DFT results

PET-OMat-S (machine-learned potential) run on SnNi3S4 in P-43m (remark: without LO-TO splitting) finished: ω_max(Γ) = 327 cm-1
PBEsol run on LiNbRuGe in F-43m (remark: without LO-TO splitting) finished: ω_max(Γ) = 440 cm-1
PET-OMat-S (machine-learned potential) run on K2BaPb2Te4 in C2/m (remark: without LO-TO splitting) finished: ω_max(Γ) = 129 cm-1
PBEsol run on AgF2H in R-3m (remark: doubtful; without LO-TO splitting) finished: ω_max(Γ) = 1578 cm-1